r²SCAN run on ZnAgMn (P4/nmm, #129) finished: reflectance at 450 nm = 57 %, reflectance at 550 nm = 51 %, reflectance at 633 nm = 62 %, reflectance at 650 nm = 63 %
r²SCAN run on La3AuZn2 (P4/mmm) finished: reflectance at 450 nm = 59 %, reflectance at 550 nm = 63 %, reflectance at 633 nm = 61 %, reflectance at 650 nm = 61 %
r²SCAN run on Y4SnCSb (Cmcm) finished: reflectance at 450 nm = 38 %, reflectance at 550 nm = 41 %, reflectance at 633 nm = 39 %, reflectance at 650 nm = 38 %
r²SCAN run on La2Ni3CuGa4 (P-4m2) finished: reflectance at 450 nm = 48 %, reflectance at 550 nm = 53 %, reflectance at 633 nm = 61 %, reflectance at 650 nm = 62 %